Calculations on H2O adsorbed on a full inhibitor layer of butylphosphonic acid (bound by BuPO3H2 → PC4H10O3* + ½ H2; 5.6 per nm²) on pristine (100) surface of TiN (1.78 nm² supercell) with transition-state theory on r2SCAN+rVV10 (remark: this method missed its lab check on layers' densities and losses; its electronic state is in doubt) yield a Arrhenius activation energy of molecular desorption (250 °C) of 0.04 eV, a log10 of the prefactor of molecular desorption in s⁻¹ (250 °C) of 13.2, a log10 of the rate constant of molecular desorption in s⁻¹ (150 °C) of 12.7, a log10 of the rate constant of molecular desorption in s⁻¹ (250 °C) of 12.8, a log10 of the rate constant of molecular desorption in s⁻¹ (350 °C) of 12.9 and a log10 of the rate constant of molecular desorption in s⁻¹ (450 °C) of 12.9. Calculations on the reaction O-H* + HfCp(OMe)3 → O-Hf(OMe)3* + CpH (HfCp(OMe)3 = (cyclopentadienyl)trimethoxohafnium) at a full inhibitor layer of (dimethylamino)trimethylsilane (bound by SiMe3(NMe2) + H* → SiC3H9* + C2H7N; 2.5 per nm²), less one molecule per cell, on amorphous HfO2 with 6.7 OH per nm² (1.19 nm² cell, gas at 10 Pa) with transition-state theory on r2SCAN+rVV10 (remark: not checked against measurements; one patch of a glass that a learned potential made; with estimated vibrations) yield a Arrhenius activation energy of the reaction from the adsorbed state (250 °C) of 0.89 eV, a log10 of the prefactor of the reaction from the adsorbed state in s⁻¹ (250 °C) of 12.1, a log10 of the rate constant of the reaction from the adsorbed state in s⁻¹ (250 °C) of 3.5, a log10 of the reverse rate constant in s⁻¹ (250 °C) of -2.4 and a log10 of the reaction probability per collision (250 °C) of -4.5.